film of Ag(110) (Fm-3m) on CsAu(110) (Pm-3m) by r2SCAN+rVV10 => shortest distance across 2.76 Å, interface dipole 1.56 eV
P-3m1 Sc2C(01-11) on Pnma YScO3(100) by r2SCAN+rVV10 => shortest distance across 1.97 Å, interface dipole 0.412 eV
I4/mmm Ba2ZrO4(110) on Cmc21 Si2N2O(100), fit 2 by r2SCAN+rVV10 => shortest distance across 1.63 Å
film of TiAl(110) (P4/mmm) on BaSrTi2O6(110) (I4mm) [perovskite (100)] by r2SCAN+rVV10 => shortest distance across 1.99 Å, interface dipole 0.0628 eV
film of Cd(0001) (P6_3/mmc) on RbLaSe2(10-14) (R-3m), coincidence cell 2 by r2SCAN+rVV10 => shortest distance across 2.79 Å, interface dipole 0.793 eV
film of Ca(111) (Fm-3m) on BaSiO3(001) (P2_12_12_1) by r2SCAN+rVV10 => shortest distance across 2.24 Å, interface dipole 1.97 eV
film of K(100) (Im-3m) on YTaO4(001) (P2/c) by r2SCAN+rVV10 => shortest distance across 2.66 Å, interface dipole -1.12 eV
film of LiCoO2(10-14) (R-3m) on C(100) (Fd-3m) by r2SCAN+rVV10 => shortest distance across 1.40 Å
Fm-3m Au(100) on I4mm Pb2ZrTiO6(110) [perovskite (100)] by r2SCAN+rVV10 => shortest distance across 2.45 Å, interface dipole 1.42 eV
P63/mmc La(0001) on P-3m1 SrMg2Sb2(0001) by r2SCAN+rVV10 => shortest distance across 3.27 Å, interface dipole 0.194 eV
P21/m TaSe3(001) on Pca21 ZrO2(110) by r2SCAN+rVV10 => shortest distance across 1.89 Å, interface dipole 1.87 eV
P63/mmc Zr(10-10) on Pmn21 Cu2HgSiSe4(110) by r2SCAN+rVV10 => shortest distance across 2.61 Å, interface dipole -0.319 eV